First-principles data

When LuSbI6 in C2 is calculated with PBEsol+D3(BJ), the formation energy from the elements is -1.51 eV per atom.
When Pb4S2SeTe in I-42m is calculated with r²SCAN (remark: without LO-TO splitting), the maximum zone-center phonon frequency (no LO-TO splitting) is 188 1/cm.
When NiPd3O4 in Fmmm is calculated with PET-OMAD-S (machine-learned potential), the shear modulus (VRH average) is 38.43 GPa, the E_VRH is 107.5 GPa, the ω_max(Γ) of the simulation cell is 625.5 1/cm, the excess enthalpy over a mechanical mixture of P42/mmc PdO and P42/mmc NiO is 13.64 meV atom⁻¹, the Poisson's ratio from the Hill-averaged bulk and shear moduli is 0.398 and the longitudinal wave velocity of the polycrystalline aggregate is 5.373 km/s.
We ran r²SCAN on ordered PbS0.8Se0.2 in I4/mmm and found that its length of lattice vector a is 4.256 Å, its cell parameter along the c axis is 30.07 Å, its crystal density is 7.579 g/cc and its mean nearest-neighbour distance is 2.976 Å.